Calculated properties

- Al0.875In0.125N–Al0.6875In0.3125N heterointerface, (0001) orientation, at the in-plane lattice constant of Mg0.0625Zn0.9375O: HSE06 with spin–orbit coupling electron barrier from Al0.875In0.125N into Al0.6875In0.3125N -0.835 eV, calculated band gap Eg of Al0.875In0.125N 4.147 eV, calculated band gap Eg of Al0.6875In0.3125N 2.948 eV
- C2/m Pt3Si(10-1) on Fm-3m CsH(110): r2SCAN+rVV10 shortest nearest-neighbor distance across the interface 1.54 angstrom, dipole-induced potential shift at the interface 3.86 eV
- tetragonal BaHfN2(001) contacted by CsCl-type HoHg(100): r2SCAN+rVV10 with HSE06 band edges (remark: this method failed a lab check: a barrier's change between two metals on one substrate; 4f levels left out) n-type Schottky barrier height 0.01 eV, p-type Schottky barrier height 2.13 eV
- MoSSe/PdS2 van der Waals heterostructure: r2SCAN+rVV10 with HSE06 band edges electron barrier from PdS2 into MoSSe 0.337 eV
- hexagonal BeO(10-10) grown on orthorhombic YAlO3(110): r2SCAN+rVV10 with HSE06 band edges hole barrier from BeO into YAlO3 0.77 eV, electron barrier from YAlO3 into BeO 3.01 eV
- orthorhombic Cu3Sn(100)/orthorhombic FeSe2(010) interface: r2SCAN+rVV10 (remark: this method failed a lab check: work of separation) ideal work of separation (W_sep) 1.32 J/m2
- amorphous Hf0.7Al0.3O1.13N0.48 on monolayer MoTe2: r2SCAN (remark: a learned potential made the glass; this method failed its lab check) density ρ of the insulating film 8.001 g/cm3, electronic dielectric constant of the gate insulator 4.617
- Cu(111)–TiO2-terminated cubic perovskite-type SrTiO3(001) interface: r2SCAN+rVV10 film–substrate separation 2.28 angstrom
- InSe(0001) [P63/mmc] grown on tetragonal AlGaAs2(100) [zincblende (110)]: r2SCAN+rVV10 with HSE06 band edges hole barrier from InSe into AlGaAs2 -0.26 eV, electron barrier from AlGaAs2 into InSe -0.89 eV
- P63/mmc Nb2AlC(0001) on Fm-3m CaF2(110): r2SCAN+rVV10 (remark: this method failed a lab check: work of separation) ideal work of separation (W_sep) 0.71 J/m2
- crystalline Ti3W on amorphous Al2O3 with 4.5 O/nm² between them: r2SCAN (remark: a learned potential made the glass) Φm of the separated electrode 4.078 eV, work of adhesion Wad for rigid separation 2.524 J/m2
- RhTe on Si(110): r2SCAN with HSE06 band edges (remark: this method failed its lab check) n-type Schottky barrier height 0.57 eV, p-type Schottky barrier height 0.55 eV
- CuSe2 on Ge(110): r2SCAN areal energy density of the interface 0.28 J/m2
- orthorhombic ScSi(111)/fcc Co(111) interface: r2SCAN+rVV10 ideal work of separation (W_sep) 3.43 J/m2, shortest nearest-neighbor distance across the interface 2.24 angstrom, Φ(ScSi) − Φ(Co) -1.07 eV
- MoSi2 on Si(110), with Pd segregated at the interface: r2SCAN with HSE06 band edges (remark: this method failed its lab check) n-type Schottky barrier height 0.70 eV, p-type Schottky barrier height 0.42 eV
- α-CdP2(110) grown on tetragonal CuGaS2(101): r2SCAN+rVV10 with HSE06 band edges hole barrier from CdP2 into CuGaS2 0.12 eV, electron barrier from CuGaS2 into CdP2 0.05 eV
- orthorhombic LaRh(010)/rhombohedral Ba2BiSbO6(11-20) interface: r2SCAN+rVV10 (remark: this method failed a lab check: work of separation) ideal work of separation (W_sep) 1.87 J/m2
- P63/mmc MnTe(0001) on P-3m1 La2O2Se(0001): r2SCAN+rVV10 ideal work of separation (W_sep) 0.29 J/m2, shortest nearest-neighbor distance across the interface 3.50 angstrom, dipole-induced potential shift at the interface 0.11 eV
- tetragonal BaWO4(001)/hexagonal K3As(10-11) interface: r2SCAN+rVV10 ideal work of separation (W_sep) 0.41 J/m2, shortest nearest-neighbor distance across the interface 2.58 angstrom, dipole-induced potential shift at the interface 0.78 eV
- tetragonal CdZnTe2(001) [zincblende (100)] grown on zinc-blende ZnTe(100), coincidence cell 2: r2SCAN+rVV10 (remark: not checked against measurements) hole barrier from CdZnTe2 into ZnTe -0.05 eV, electron barrier from ZnTe into CdZnTe2 -0.51 eV
- LuSi on Si(001), with segregated B: r2SCAN with HSE06 band edges (remark: this method failed its lab check) n-type Schottky barrier height 0.33 eV, p-type Schottky barrier height 0.79 eV
- Cd0.375Mg0.625S0.4375Se0.5625–Cd0.9375Zn0.0625S heterointerface, (001) orientation, at the in-plane lattice constant of GaAs: HSE06 with spin–orbit coupling electron barrier from Cd0.375Mg0.625S0.4375Se0.5625 into Cd0.9375Zn0.0625S -0.674 eV, calculated band gap Eg of Cd0.375Mg0.625S0.4375Se0.5625 2.704 eV, calculated band gap Eg of Cd0.9375Zn0.0625S 2.099 eV
- rhombohedral B(10-11) contacted by monoclinic TaSb2(001): r2SCAN+rVV10 with HSE06 band edges (remark: this method failed a lab check: a barrier's change between two metals on one substrate) n-type Schottky barrier height 1.43 eV, p-type Schottky barrier height 0.63 eV
- crystalline Nb3Zr gate electrode on a-ZrO2, interfacial oxygen 2 nm⁻²: r2SCAN (remark: a learned potential made the glass; this method failed its lab check) effective work function 3.740 eV
- trigonal Sb2Te(0001)/monoclinic Nb2O5(100) interface: r2SCAN+rVV10 shortest nearest-neighbor distance across the interface 3.03 angstrom, dipole-induced potential shift at the interface -0.76 eV
- cubic CaF2(111)/trigonal CaMg2As2(0001) interface: r2SCAN+rVV10 ideal work of separation (W_sep) 0.42 J/m2, shortest nearest-neighbor distance across the interface 2.10 angstrom, dipole-induced potential shift at the interface -0.97 eV
- NbCrN on Ge(001): r2SCAN with HSE06 band edges (remark: this method failed its lab check) n-type Schottky barrier height 0.55 eV, p-type Schottky barrier height 0.11 eV
- cubic LaMg2(100)/hexagonal BaAgP(10-10) interface: r2SCAN+rVV10 (remark: this method failed a lab check: work of separation) ideal work of separation (W_sep) 1.52 J/m2
- a-Ca0.6Er0.4O1.03N0.11–4H-SiC interface: r2SCAN (remark: a learned potential made the glass) density ρ of the insulating film 5.317 g/cm3, electronic dielectric constant of the gate insulator 3.693
- cubic Ba3SnO(110)/eulytite-type Bi4Ge3O12(110) interface: r2SCAN+rVV10 (remark: this method failed a lab check: work of separation) ideal work of separation (W_sep) 1.98 J/m2
- germanium substituting for gallium at the Pt(311)/GaN(10-10) interface, 2D concentration of 2.02×10¹⁴ atoms per cm²: r2SCAN (remark: the reference site may not be converged; a lone dopant may differ; an idealized interface; this method failed its lab check on Si and Ge) segregation energy E_seg from the GaN interior -1.79 eV
- CoSi on AlGaN2(10-10): r2SCAN with HSE06 band edges (remark: this method failed its lab check) n-type Schottky barrier height 1.71 eV, p-type Schottky barrier height 2.47 eV